gas-phase conversion of SiCl4 to SiCl3N(CH3)2 via protonolysis by HN(CH3)2 with release of HCl; transition-state theory with Eckart tunneling on ωB97M-V//ωB97X-D3(BJ) (remark: this method missed its lab check on rates); log₁₀ reaction probability per collision (100 °C, high-pressure limit) -10.0; log₁₀ reaction probability per collision (200 °C, high-pressure limit) -9.1; log₁₀ reaction probability per collision (300 °C, high-pressure limit) -8.4; log₁₀ reaction probability per collision (400 °C, high-pressure limit) -7.9
amorphous SiO2 with 4.1 OH/nm², reaction O-H* + HfCp(NMe2)3 → O-Hf(C5H5)(NMe2)2* + HNMe2 (HfCp(NMe2)3 = (cyclopentadienyl)tris(dimethylamido)hafnium) at a full inhibitor layer of trimethoxy(propyl)silane (bound by Si(nPr)(OMe)3 + H* → SiC5H13O2* + CH4O; 2.8 per nm²), 1.45 nm² supercell, gas pressure 10 Pa; transition-state theory on rev-vdW-DF2//r2SCAN+rVV10 (remark: not checked against measurements; a higher saddle may lie on the way; no saddle was found; one patch of a glass that a learned potential made; the products lie above the transition state; the slab has a lower form; with estimated vibrations); log10 of the reactive sticking coefficient at 250 °C -36.3
bare TiN(100), reaction PhPO3H2 → C6H6O3P* + H* (by O-H scission, with the H going to the surface's N; PhPO3H2 = phenylphosphonic acid), 1.16 nm² cell, gas at 10 Pa; transition-state theory on r2SCAN+rVV10 (remark: this method missed its lab check on sticking probabilities; an upper limit; no saddle was found); log10 of the reactive sticking coefficient at 250 °C 0.0
the gas-phase silylation Zn(CH3)2 + SiH4 → Zn(SiH3)(CH3) + CH4; transition-state theory with Eckart tunneling on ωB97M-V//ωB97X-D3(BJ) (remark: not checked against measurements); log₁₀ reaction probability per collision (100 °C, high-pressure limit) -28.1; log₁₀ reaction probability per collision (200 °C, high-pressure limit) -22.9; log₁₀ reaction probability per collision (300 °C, high-pressure limit) -19.3; log₁₀ reaction probability per collision (400 °C, high-pressure limit) -16.8
amorphous TiO2 with 4.1 OH/nm², reaction O-H* + Ru(EtCp)2 → O-Ru(EtCp)* + EtCpH (Ru(EtCp)2 = bis(ethylcyclopentadienyl)ruthenium) at a full inhibitor layer of bis(dimethylamino)dimethylsilane (bound by SiMe2(NMe2)2 + H* → SiC4H12N* + C2H7N; 2.0 per nm²), 1.46 nm² supercell, gas pressure 10 Pa; transition-state theory on r2SCAN+rVV10 (remark: not checked against measurements; no saddle was found; one patch of a glass that a learned potential made; the products lie above the transition state; with estimated vibrations); log10 of the reactive sticking coefficient at 250 °C -18.8
gas-phase reaction MoO2Br2 + Si(NH2)(OSiH3)3 → MoO2(NHSi(OSiH3)3)Br + HBr, second reactant: a molecular model of an amino group on oxide; surface modeled: silicon oxynitride; transition-state theory with Eckart tunneling on ωB97M-V//ωB97X-D3(BJ) (remark: not checked against measurements; another of the model's groups binds in the highest saddle, which may lie too low); log₁₀ reaction probability per collision (100 °C, high-pressure limit) -13.7; log₁₀ reaction probability per collision (200 °C, high-pressure limit) -12.6; log₁₀ reaction probability per collision (300 °C, high-pressure limit) -11.8; log₁₀ reaction probability per collision (400 °C, high-pressure limit) -11.2
gas-phase reaction Al(CH3)3 + Si(OCH3)(OSiH3)3 → Al(CH3O)(CH3)2 + Si(CH3)(OSiH3)3, second reactant: a molecular model of a methoxy group; surface modeled: silica; transition-state theory with Eckart tunneling on ωB97M-V//ωB97X-D3(BJ) (remark: not checked against measurements); log₁₀ reaction probability per collision (100 °C, high-pressure limit) -11.2; log₁₀ reaction probability per collision (200 °C, high-pressure limit) -10.4; log₁₀ reaction probability per collision (300 °C, high-pressure limit) -9.9; log₁₀ reaction probability per collision (400 °C, high-pressure limit) -9.5
bare Mo(110), reaction MoCl5 → MoCl4* + Cl* at a full inhibitor layer of tris(dimethylamino)(methyl)silane (bound by SiMe(NMe2)3 → SiC5H15N2* + C2H6N*; 1.3 per nm²), 1.54 nm² cell, gas at 10 Pa; transition-state theory on rev-vdW-DF2//r2SCAN+rVV10 (remark: not checked against measurements; an upper limit; the inhibitors move aside, over an unknown barrier; with estimated vibrations); log10 of the reactive sticking coefficient at 400 °C -1.3
the gas-phase protolysis Mo(CH2CHCH2)Cp(CO)2 + N2H4 → Mo(CH2CHCH2)(NH2NH)(CO)2 + CpH; transition-state theory with Eckart tunneling on ωB97M-V//ωB97X-D3(BJ) (remark: this method missed its lab check on rates); log₁₀ reaction probability per collision (100 °C, high-pressure limit) -26.4; log₁₀ reaction probability per collision (200 °C, high-pressure limit) -22.1; log₁₀ reaction probability per collision (300 °C, high-pressure limit) -19.2; log₁₀ reaction probability per collision (400 °C, high-pressure limit) -17.1
gas-phase reaction Mo(MeCp)(CO)2(NO) + SiH(NH2)3 → MoH(CO)2(NO) + Si(NH2)3(cyclo[C(CH3)CHCHCHCH]), second reactant: a molecular model of a hydride on nitride; surface modeled: silicon nitride; transition-state theory with Eckart tunneling on ωB97M-V//ωB97X-D3(BJ) (remark: not checked against measurements; in ωB97M-V at 300 °C it's limited by the products' separation, so only an upper bound; another of the model's groups binds in the highest saddle, which may lie too low); log₁₀ reaction probability per collision (100 °C, high-pressure limit) -41.1; log₁₀ reaction probability per collision (200 °C, high-pressure limit) -32.0; log₁₀ reaction probability per collision (300 °C, high-pressure limit) -26.1; log₁₀ reaction probability per collision (400 °C, high-pressure limit) -22.0
gas-phase ligand exchange Hf(N(CH3)2)4 + BH3 → HfH(N(CH3)2)3 + BH2N(CH3)2; transition-state theory with Eckart tunneling on ωB97M-V//ωB97X-D3(BJ) (remark: not checked against measurements; in ωB97M-V at 300 °C it's limited by collisions, so only an upper bound; overstated, as the saddle lies below the reactants; the pair may be trapped as a complex); log₁₀ reaction probability per collision (100 °C, high-pressure limit) 0.0; log₁₀ reaction probability per collision (200 °C, high-pressure limit) 0.0; log₁₀ reaction probability per collision (300 °C, high-pressure limit) 0.0; log₁₀ reaction probability per collision (400 °C, high-pressure limit) 0.0
(2×2) oxygen-covered Ru(0001) surface (¼ ML in threefold hcp sites), reaction MoOCl4 → MoOCl3* + Cl*, 1.01 nm² supercell, gas pressure 10 Pa; transition-state theory on optB88-vdW//r2SCAN+rVV10 (remark: r2SCAN+rVV10 missed its lab check on sticking probabilities; an upper limit; no saddle was found); log10 of the reactive sticking coefficient at 250 °C 0.0
gas-phase ligand exchange between Si(OCH3)4 and BH3 to form SiH(OCH3)3 and BH2OCH3; transition-state theory with Eckart tunneling on ωB97M-V//ωB97X-D3(BJ) (remark: not checked against measurements; overstated, as the saddle lies below the reactants); log₁₀ reaction probability per collision (100 °C, high-pressure limit) -6.9; log₁₀ reaction probability per collision (200 °C, high-pressure limit) -6.4; log₁₀ reaction probability per collision (300 °C, high-pressure limit) -6.1; log₁₀ reaction probability per collision (400 °C, high-pressure limit) -5.9
vapor-phase conversion of Ru(CO)3 into RuH(CH3O)(CO)3 via CH3OH oxidative addition; transition-state theory with Eckart tunneling on ωB97M-V//ωB97X-D3(BJ) (remark: this method missed its lab check on rates; overstated, as the saddle lies below the reactants; may be far slower at low pressure); log₁₀ reaction probability per collision (100 °C, high-pressure limit) -3.9; log₁₀ reaction probability per collision (200 °C, high-pressure limit) -4.2; log₁₀ reaction probability per collision (300 °C, high-pressure limit) -4.4; log₁₀ reaction probability per collision (400 °C, high-pressure limit) -4.5
amorphous Al2O3 with 7.2 OH/nm², reaction [C5H7O2]* + Mo(C6H6)2 → [C5H7O2]Mo(C6H6)* + C6H6 at a full inhibitor layer of acetylacetone (enol) (bound by Hacac + OH* → C5H7O2* + H2O; 3.6 per nm²), less one molecule per cell,, 1.11 nm² supercell, gas pressure 10 Pa; transition-state theory on optB88-vdW//r2SCAN+rVV10 (remark: not checked against measurements; a lower path may exist; a structure isn't fully relaxed; an unconfirmed saddle; one patch of a glass that a learned potential made; the slab has a lower form; with estimated vibrations); log10 of the reactive sticking coefficient at 250 °C -17.5
homogeneous gas reaction MoO2Cl2 + SiH4 → MoH(O)(SiH3O)Cl2 (addition route); transition-state theory with Eckart tunneling on ωB97M-V//ωB97X-D3(BJ) (remark: not checked against measurements; may be far slower at low pressure); log₁₀ reaction probability per collision (100 °C, high-pressure limit) -16.7; log₁₀ reaction probability per collision (200 °C, high-pressure limit) -14.0; log₁₀ reaction probability per collision (300 °C, high-pressure limit) -12.3; log₁₀ reaction probability per collision (400 °C, high-pressure limit) -11.1
amorphous Si3N4 with 4.3 NH2 and 4.3 NH per nm², reaction N-H* + MoCl5 → N-MoCl4* + HCl at a full inhibitor layer of dichlorodimethylsilane (bound by SiMe2Cl2 + H* → SiC2H6Cl* + HCl; 2.6 per nm²), 1.16 nm² cell, gas at 10 Pa; transition-state theory on rev-vdW-DF2//r2SCAN+rVV10 (remark: not checked against measurements; from a constrained structure, not a true saddle; its edge-sharing tetrahedra may be unusually reactive; one patch of a glass that a learned potential made; the slab has a lower form; with estimated vibrations); log10 of the reactive sticking coefficient at 400 °C -9.9
the gas-phase ligand exchange Mo(N(CH3)2)4 + BH3 → MoH(N(CH3)2)3 + BH2N(CH3)2; transition-state theory with Eckart tunneling on ωB97M-V//ωB97X-D3(BJ) (remark: not checked against measurements; in ωB97M-V at 300 °C it's limited by collisions, so only an upper bound; needs a change of spin, so may be far slower; overstated, as the saddle lies below the reactants); log10 of the per-collision reaction probability for the singlet pathway at 100 °C in the high-pressure limit 0.0; log10 of the per-collision reaction probability for the singlet pathway at 200 °C in the high-pressure limit 0.0; log10 of the per-collision reaction probability for the singlet pathway at 300 °C in the high-pressure limit 0.0; log10 of the per-collision reaction probability for the singlet pathway at 400 °C in the high-pressure limit 0.0
gas-phase reaction CoCp(CO)2 + C6H5OH → Co(OC6H5)(CO)2 + CpH, second reactant: a molecular model of a phenolic hydroxyl; surface modeled: an oxidised carbon mask, or a resist; transition-state theory with Eckart tunneling on ωB97M-V//ωB97X-D3(BJ) (remark: not checked against measurements; needs a change of spin, so may be far slower); log10 of the fraction of collisions that react via the triplet pathway at 100 °C in the high-pressure limit -16.9; log10 of the fraction of collisions that react via the triplet pathway at 200 °C in the high-pressure limit -14.4; log10 of the fraction of collisions that react via the triplet pathway at 300 °C in the high-pressure limit -12.8; log10 of the fraction of collisions that react via the triplet pathway at 400 °C in the high-pressure limit -11.7
hydroxylated monoclinic ZrO2 (-111) surface with a bridging OH density of 4.5 nm⁻², reaction [C4H9S]* + MoO2Cl2 → Cl* + [C4H9S]MoO2Cl at a full inhibitor layer of butanethiol (bound by BuSH + OH* → C4H9S* + H2O; 3.0 per nm²), less one molecule per cell,, 1.33 nm² supercell, gas pressure 10 Pa; transition-state theory on r2SCAN+rVV10 (remark: not checked against measurements; no saddle was found; the products lie above the transition state; with estimated vibrations); log10 of the reactive sticking coefficient at 400 °C 0.0
the gas-phase protolysis RhCl(CO)2 + H2O2 → Rh(OOH)(CO)2 + HCl; transition-state theory with Eckart tunneling on ωB97M-V//ωB97X-D3(BJ) (remark: this method missed its lab check on rates); log₁₀ reaction probability per collision (100 °C, high-pressure limit) -7.5; log₁₀ reaction probability per collision (200 °C, high-pressure limit) -7.0; log₁₀ reaction probability per collision (300 °C, high-pressure limit) -6.7; log₁₀ reaction probability per collision (400 °C, high-pressure limit) -6.5
the gas-phase ligand exchange SiBr4 + Zn(C2H5)2 → SiBr3CH2CH3 + Zn(C2H5)Br; transition-state theory with Eckart tunneling on ωB97M-V//ωB97X-D3(BJ) (remark: not checked against measurements); log₁₀ reaction probability per collision (100 °C, high-pressure limit) -18.0; log₁₀ reaction probability per collision (200 °C, high-pressure limit) -15.5; log₁₀ reaction probability per collision (300 °C, high-pressure limit) -13.8; log₁₀ reaction probability per collision (400 °C, high-pressure limit) -12.6
a-WO3 surface (4.1 OH nm⁻²) representing the native oxide of tungsten, reaction O-H* + Ru(EtCp)2 → O-Ru(EtCp)* + EtCpH (Ru(EtCp)2 = bis(ethylcyclopentadienyl)ruthenium) at a full inhibitor layer of trimethoxy(propyl)silane (bound by Si(nPr)(OMe)3 + H* → SiC5H13O2* + CH4O; 2.0 per nm²), 1.46 nm² supercell, gas pressure 10 Pa; transition-state theory on rev-vdW-DF2//r2SCAN+rVV10 (remark: not checked against measurements; a surface atom is drawn up, over an unknown barrier; no saddle was found; one patch of a glass that a learned potential made; the products lie above the transition state; with estimated vibrations); log10 of the reactive sticking coefficient at 250 °C -30.4
a-MoO3 with 4.1 OH/nm² (Mo native oxide model), reaction O-H* + MoO2Cl2 → O-MoO2Cl* + HCl at a full inhibitor layer of aniline (bound by aniline + OH* → C6H6N* + H2O; 2.7 per nm²), less one molecule per cell,, 1.46 nm² supercell, gas pressure 10 Pa; transition-state theory on HSE06-D3(BJ)//r2SCAN+rVV10 (remark: not checked against measurements; from a constrained structure, not a true saddle; one patch of a glass that a learned potential made; with estimated vibrations); log10 of the reactive sticking coefficient at 400 °C -4.1